Calculated properties

With r2SCAN+D4, we obtain for Al5In2P2As5 (space group R3m, no. 160) (remark: doubtful: it includes the strain energy of another functional's geometry) a heat of formation of -0.54 eV per atom.

Calculations on a neutral In-on-Al antisite (next to 6 In and 3 La) in LaInAl (space group P31m) (27-atom cell) with HISS yield a N(E) within ~0.4 eV of E_F of 0.459 states/eV per atom.

Calculations on a neutral antimony antisite on the bismuth site (site 1 of 3) in Bi3SbSe3Te3 (space group Cm, no. 8) (30-atom supercell, elemental reference states) with mBEEF (remark: doubtful: it includes the strain energy of another functional's geometry) yield a formation energy E_f of 0.21 eV.

With Stillinger-Weber (force field), we obtain for Cd5HgS5Se (space group Pm) a volume of 25.3 Å^3/atom.